Computed values

With r2SCAN+D3(BJ)-ATM, we obtain for a neutral La vacancy in rhombohedral LuLaO2 (space group R-3m, No. 166) (relative to the pure elements, supercell of 28 atoms) a formation energy of 1.4 eV.
With PET-OMat-S (machine-learned potential), we obtain for tetragonal BaAg2SiSe4 (space group I-42m, No. 121) a formation energy of -0.8 eV per atom.
Calculations on a Zn-for-Ga substitution in tetragonal RhPtGa4 (space group P4/mmm, No. 123) (substituted fraction x = 1/16) with HSE06 hybrid DFT yield a density of states within about 0.4 eV of the Fermi level of 0.365 states/eV per atom.
With PBEsol+DMFT, we obtain for elpasolite Rb2NaNiF6 a largest lasting moment of a d shell in the paramagnet of 2.815 μB and a largest instantaneous moment of a d shell of 2.844 μB.